Relaxed structures from a DFT study of N on O's site next to N on O's site in TiO2 (I41/amd)

They can include metastable forms, forms that only their symmetry keeps from distorting, and reference structures, such as a clean host or a free molecule. Many lattices were held, and may come from another functional. Learned potentials proposed many of the starting structures, and made any amorphous part.

A supercell with the defect (2 N, 106 O and 54 Ti atoms, charge +1, net moment 1 μB), relaxed in HSE06:
162
Lattice="-3.7775 7.5551 9.5809 -7.5551 3.7775 -9.5809 -13.2214 -1.8888 4.7904" pbc="T T T"
O -15.119 2.814 -6.411
O -11.36 2.802 -6.38
O -7.553 2.89 -6.262
Ti -13.247 2.824 -5.985
Ti -9.514 2.824 -5.934
Ti -5.604 2.836 -5.919
O -13.228 4.709 -5.577
O -9.482 4.724 -5.553
O -17.001 2.828 -4.009
O -13.225 2.832 -4.007
O -9.476 2.841 -3.966
O -5.633 2.838 -3.966
O -9.409 6.608 -4.028
Ti -17.003 4.714 -3.596
Ti -13.249 4.725 -3.606
Ti -9.417 4.741 -3.586
O -15.108 4.722 -3.172
O -7.555 4.721 -3.17
O -11.337 4.74 -3.148
O -13.234 8.405 -1.714
O -9.431 8.406 -1.711
O -16.973 0.926 -1.585
O -13.222 0.942 -1.619
O -9.441 0.933 -1.609
O -5.659 0.926 -1.606
O -1.883 0.914 -1.603
O -20.771 4.705 -1.618
O -16.992 4.714 -1.612
O -13.22 4.719 -1.608
O -9.448 4.731 -1.602
O -5.665 4.728 -1.605
Ti -11.338 8.278 -1.457
Ti -15.094 0.942 -1.181
Ti -11.334 0.893 -1.234
Ti -7.545 0.94 -1.191
Ti -3.76 0.936 -1.193
Ti -11.341 4.624 -1.238
Ti -18.878 4.726 -1.191
Ti -15.114 4.724 -1.186
Ti -7.553 4.723 -1.186
O -18.854 2.845 -0.753
O -15.107 2.835 -0.768
O -11.329 2.805 -0.774
O -7.549 2.834 -0.781
O -3.764 2.831 -0.785
O -18.879 6.614 -0.786
O -15.12 6.614 -0.779
O -7.542 6.616 -0.784
O -11.338 6.572 -0.657
N -11.335 10.231 -0.716
N -11.331 9.282 0.187
O -15.108 0.937 0.788
O -11.343 0.891 0.78
O -7.553 0.939 0.776
O -3.778 0.941 0.78
O -18.884 4.735 0.788
O -15.074 4.731 0.787
O -7.595 4.728 0.784
O -15.083 8.508 0.772
O -11.335 4.618 0.852
Ti -22.611 6.605 1.132
Ti -11.321 2.684 1.242
Ti -15.109 2.836 1.197
Ti -7.557 2.828 1.189
Ti -3.781 2.835 1.186
Ti -18.874 2.853 1.213
Ti -11.33 6.332 1.242
Ti -18.864 6.622 1.186
Ti -15.095 6.628 1.192
Ti -7.574 6.626 1.186
Ti -15.116 10.387 1.206
Ti -11.329 10.682 1.465
O -13.223 2.795 1.62
O -9.444 2.786 1.612
O -5.671 2.832 1.596
O -16.993 2.85 1.618
O -20.746 6.644 1.585
O -16.98 6.624 1.612
O -13.181 6.678 1.603
O -9.487 6.676 1.595
O -13.233 10.458 1.699
O -11.335 -0.985 3.18
O -15.113 2.846 3.178
O -11.326 2.802 3.176
O -7.558 2.817 3.164
O -3.784 2.827 3.165
O -18.883 6.61 3.168
O -15.094 6.619 3.164
O -11.329 6.585 3.193
O -7.575 6.625 3.153
Ti -13.225 -0.992 3.634
Ti -9.454 -0.952 3.592
Ti -16.998 2.834 3.597
Ti -13.236 2.814 3.575
Ti -9.43 2.828 3.597
Ti -5.669 2.819 3.572
Ti -1.896 2.817 3.571
Ti -20.772 6.611 3.57
Ti -16.996 6.609 3.587
Ti -13.223 6.615 3.599
Ti -9.445 6.632 3.607
Ti -5.673 6.62 3.565
O -9.445 0.933 4.013
O -13.225 0.964 4.006
O -16.993 4.727 4.003
O -13.216 4.739 3.998
O -9.441 4.722 3.995
O -5.703 4.72 3.957
O -20.801 8.487 4.015
O -17.01 8.493 4.014
O -13.211 8.509 4.029
O -9.443 8.508 4.027
O -5.693 2.822 5.536
O -5.687 6.608 5.544
O -13.212 -0.831 5.581
O -17.012 2.837 5.564
O -9.436 2.83 5.561
O -13.223 2.871 5.567
O -20.811 6.62 5.562
O -17.005 6.611 5.566
O -13.216 6.624 5.572
O -9.454 6.616 5.563
Ti -5.715 4.729 5.91
Ti -13.215 1.055 5.999
Ti -17.012 4.726 5.976
Ti -9.455 4.717 5.965
Ti -13.214 4.764 5.975
Ti -20.778 8.497 6
Ti -17.014 8.497 5.982
Ti -13.203 8.516 6.007
Ti -9.429 8.498 6.013
O -3.777 4.696 6.229
O -15.113 0.97 6.401
O -11.322 0.983 6.412
O -18.905 4.741 6.385
O -15.113 4.736 6.389
O -11.332 4.73 6.396
O -7.58 4.743 6.371
O -18.895 8.498 6.408
O -15.113 8.482 6.408
O -11.327 8.515 6.412
O -7.546 8.489 6.414
O -22.653 8.57 6.492
O -17.009 4.706 7.947
O -13.218 4.732 7.951
O -9.438 4.721 7.954
Ti -15.11 4.713 8.338
Ti -11.329 4.727 8.374
Ti -7.56 4.72 8.359
O -15.085 2.826 8.751
O -18.869 6.608 8.8
O -15.123 6.594 8.785
O -11.332 6.61 8.795
O -7.523 6.598 8.804
O -15.097 4.711 10.334
O -11.314 4.729 10.348
Ti -18.872 6.602 10.78
Ti -15.12 6.55 10.789
Ti -11.338 6.606 10.775
O -17 6.572 11.208
O -13.226 6.599 11.196
O -9.441 6.614 11.197
